Computed values

1. a 3-layer stack of BN in Ab Bc Ab stacking, sites lettered from the bottom, anions in capitals, doped by two symmetric gates, carriers at 300 K, atoms held fixed, steps are vacuum above minus below, each extrapolated to the plane midway between the outermost atoms: r2SCAN+rVV10 (remark: this method missed its lab check) electrostatic potential step with 3×10¹³ holes per cm² 0.0 mV, electrostatic potential step with 1×10¹³ holes per cm² 0.0 mV, electrostatic potential step with 0.3×10¹³ holes per cm² 0.0 mV, electrostatic potential step with no carriers 0.0 mV
2. 4-monolayer-thick MoS2 film stacked AbA/BcB/AbA/BcB from bottom to top, site letters run upward, anions uppercase, doped between two symmetric gate electrodes, Fermi statistics at 300 K, nuclei fixed, step = V_above − V_below with each vacuum potential extrapolated to mid-height between the outermost atoms: r2SCAN+rVV10 (remark: this method missed its lab check) electrostatic potential step with 3×10¹³ holes per cm² -48.9 mV, electrostatic potential step with 1×10¹³ holes per cm² -58.5 mV, electrostatic potential step with 0.3×10¹³ holes per cm² -56.7 mV, electrostatic potential step with no carriers -54.4 mV, electrostatic potential step with 0.3×10¹³ electrons per cm² -41.7 mV, electrostatic potential step with 1×10¹³ electrons per cm² -24.9 mV
3. R-type (parallel) bilayer GaS with the stacking sequence AbbA BccB, site letters run upward, anions uppercase, doped between two symmetric gate electrodes, Fermi statistics at 300 K, nuclei fixed, step = V_above − V_below with each vacuum potential extrapolated to mid-height between the outermost atoms: DFT (LDA) (remark: the same calculation in r2SCAN+rVV10 missed its lab check) electrostatic potential step with 3×10¹³ holes per cm² -16.0 mV, electrostatic potential step with 1×10¹³ holes per cm² -20.4 mV, electrostatic potential step with 0.3×10¹³ holes per cm² -22.5 mV, electrostatic potential step with no carriers -23.5 mV, electrostatic potential step with 0.3×10¹³ electrons per cm² -20.1 mV, electrostatic potential step with 1×10¹³ electrons per cm² -14.5 mV
4. a bilayer of MoSSe (Se-Mo-S from the bottom) on MoSSe (S-Mo-Se from the bottom) in AbA BcB stacking, sites lettered from the bottom, anions in capitals, doped by two symmetric gates, carriers at 300 K, atoms held fixed, steps are vacuum above minus below, each extrapolated to the plane midway between the outermost atoms: rev-vdW-DF2 (remark: the same calculation in r2SCAN+rVV10 missed its lab check) electrostatic potential step with 3×10¹³ holes per cm² -20.3 mV, electrostatic potential step with 1×10¹³ holes per cm² -31.4 mV, electrostatic potential step with 0.3×10¹³ holes per cm² -37.2 mV, electrostatic potential step with no carriers -40.1 mV, electrostatic potential step with 0.3×10¹³ electrons per cm² -37.3 mV, electrostatic potential step with 1×10¹³ electrons per cm² -31.3 mV
5. a parallel bilayer of WSe2 in AbA BcB stacking, sites lettered from the bottom, anions in capitals, doped by two symmetric gates, carriers at 300 K, atoms held fixed, steps are vacuum above minus below, each extrapolated to the plane midway between the outermost atoms: rev-vdW-DF2 (remark: the same calculation in r2SCAN+rVV10 missed its lab check) electrostatic potential step with 3×10¹³ holes per cm² -26.5 mV, electrostatic potential step with 1×10¹³ holes per cm² -43.8 mV, electrostatic potential step with 0.3×10¹³ holes per cm² -50.5 mV, electrostatic potential step with no carriers -53.4 mV, electrostatic potential step with 0.3×10¹³ electrons per cm² -49.1 mV, electrostatic potential step with 1×10¹³ electrons per cm² -40.5 mV
6. two-quintuple-layer α-In2Se3 slab with stacking sequence AbBcA-BaCcB and both tetrahedral sides turned away from the van der Waals gap, site letters run upward, anions uppercase, doped between two symmetric gate electrodes, Fermi statistics at 300 K, nuclei fixed, step = V_above − V_below with each vacuum potential extrapolated to mid-height between the outermost atoms: rev-vdW-DF2 with spin-orbit coupling (remark: the same calculation in r2SCAN+rVV10 missed its lab check) electrostatic potential step with 3×10¹³ holes per cm² 20.7 mV, electrostatic potential step with 1×10¹³ holes per cm² 27.2 mV, electrostatic potential step with 0.3×10¹³ holes per cm² 30.7 mV, electrostatic potential step with no carriers 32.6 mV, electrostatic potential step with 0.3×10¹³ electrons per cm² 31.4 mV, electrostatic potential step with 1×10¹³ electrons per cm² 28.2 mV
7. 3-layer stack of InSe in AbbA CaaC AbbA stacking, site letters run upward, anions uppercase, doped between two symmetric gate electrodes, Fermi statistics at 300 K, nuclei fixed, step = V_above − V_below with each vacuum potential extrapolated to mid-height between the outermost atoms: rev-vdW-DF2 with spin-orbit coupling (remark: the same calculation in r2SCAN+rVV10 missed its lab check) electrostatic potential step with 3×10¹³ holes per cm² 0.0 mV, electrostatic potential step with 1×10¹³ holes per cm² 0.0 mV, electrostatic potential step with 0.3×10¹³ holes per cm² 0.0 mV, electrostatic potential step with no carriers 0.0 mV, electrostatic potential step with 0.3×10¹³ electrons per cm² 0.0 mV, electrostatic potential step with 1×10¹³ electrons per cm² 0.0 mV
8. 3L-MoSe2 with AbA/CaC/AbA stacking order, site letters run upward, anions uppercase, doped between two symmetric gate electrodes, Fermi statistics at 300 K, nuclei fixed, step = V_above − V_below with each vacuum potential extrapolated to mid-height between the outermost atoms: rev-vdW-DF2 (remark: the same calculation in r2SCAN+rVV10 missed its lab check) electrostatic potential step with 3×10¹³ holes per cm² 0.0 mV, electrostatic potential step with 1×10¹³ holes per cm² 0.0 mV, electrostatic potential step with 0.3×10¹³ holes per cm² 0.0 mV, electrostatic potential step with no carriers 0.0 mV, electrostatic potential step with 0.3×10¹³ electrons per cm² 0.0 mV, electrostatic potential step with 1×10¹³ electrons per cm² 0.0 mV
9. AP-stacked MoS2/WS2 vdW heterobilayer (bottom → top, AbA BaB), sites lettered from the bottom, anions in capitals, strained to a common lattice, doped by two symmetric gates, carriers at 300 K, atoms held fixed, steps are vacuum above minus below, each extrapolated to the plane midway between the outermost atoms: rev-vdW-DF2 with spin-orbit coupling (remark: the same calculation in r2SCAN+rVV10 missed its lab check) electrostatic potential step with 3×10¹³ holes per cm² 80.8 mV, electrostatic potential step with 1×10¹³ holes per cm² 51.1 mV, electrostatic potential step with 0.3×10¹³ holes per cm² 39.1 mV, electrostatic potential step with no carriers 33.6 mV, electrostatic potential step with 0.3×10¹³ electrons per cm² 50.1 mV, electrostatic potential step with 1×10¹³ electrons per cm² 77.4 mV
10. 3-layer stack of H-MoTe2 in AbA BcB CaC stacking, site letters run upward, anions uppercase, doped between two symmetric gate electrodes, Fermi statistics at 300 K, nuclei fixed, step = V_above − V_below with each vacuum potential extrapolated to mid-height between the outermost atoms: rev-vdW-DF2 with spin-orbit coupling (remark: the same calculation in r2SCAN+rVV10 missed its lab check) electrostatic potential step with 3×10¹³ holes per cm² -22.3 mV, electrostatic potential step with 1×10¹³ holes per cm² -54.6 mV, electrostatic potential step with 0.3×10¹³ holes per cm² -92.8 mV, electrostatic potential step with no carriers -118.9 mV, electrostatic potential step with 0.3×10¹³ electrons per cm² -109.2 mV, electrostatic potential step with 1×10¹³ electrons per cm² -88.9 mV